First-principles data

trigonal PtSbSe(11-20) surface (space group P3m1, No. 156), 3.9 Å film by BEEF-vdW → work function 4.9 eV
rhombohedral NiIn2GeO6 (space group R3, No. 146), Ga incorporated on the Ge sublattice (Ga_Ge), 1 in 4 by r2SCAN → lattice constant a 5.242 Å, lattice constant c 13.73 Å, mean distance from the doped site to its 6 nearest neighbours 2.006 Å, change in volume per atom -0.333 %
marrite (AgPbAsS3), (001) slab, 10.8 Å film by PBEsol → ionization energy 5.4 eV
TiMo2S6 (space group Cm), Sb substituting for Mo (site 2 of 2), 1 in 6 by r2SCAN → density of states within about 0.4 eV of the Fermi level 0.317 states/eV per atom
rhombohedral Sc7CoBr12 (space group R-3, No. 148) by B3LYP → theoretical widest gap near the Fermi level 1.898 eV, theoretical gap between filled and empty levels 1.067 eV
CoSb2F12 (space group P-1) by rVV10 → bulk modulus 25 GPa
tetragonal NbIr4Al5 (space group P4/mmm, No. 123), Ge incorporated on the Al sublattice (Ge_Al) (site 3 of 3), 1 in 20 by HSE06 → substitution energy 2.7 eV
monoclinic In3Al2P4Sb (space group Cm, No. 8), neutral Al vacancy (V_Al) (next to 1 P and 3 Sb), 30-atom cell, from the pure elements by HSE06 (remark: doubtful: it includes the strain energy of another functional's geometry) → formation energy 3.3 eV
tetragonal CoPtNi2 (space group I-4m2, No. 119) by PBEsol → volume 12 Å³ per atom
tetragonal La5YAg4(110) surface (space group P4/mmm, No. 123), 5.3 Å film by r2SCAN → surface energy 0.8 J/m²
tetragonal HfTi5Zr2O2 (space group I4/mmm, No. 139) by MACE-MPA-0 (machine-learned potential) → bulk modulus 125 GPa
rhombohedral Mg3Zn4Se7 (space group R3m, No. 160) by HSE06 (remark: doubtful: it includes the strain energy of another functional's geometry) → formation energy -1.1 eV per atom